| formula | symmetry | theory | E_form [eV per atom] |
|---|---|---|---|
| orthorhombic Cd₃I₄Cl₂ | Pmmn | r2SCAN+rVV10 | -0.92 |
| orthorhombic InAlSiS₄ | Fdd2 | r²SCAN | -0.86 |
| orthorhombic SrGa₂Sn₄ | Amm2 | HSE | -0.23 |
| orthorhombic WReB | Fmmm | r²SCAN | -0.24 |
| trigonal ZrICl | P3m1 | r2SCAN+rVV10 | -1.32 |
| orthorhombic TiPd₂ | Immm | r²SCAN | -0.65 |
| triclinic rubidium niobate | - | r²SCAN | -2.73 |
| orthorhombic cesium octahydrotriborate (CsB₃H₈) | Cmc2₁ | r²SCAN | -0.28 |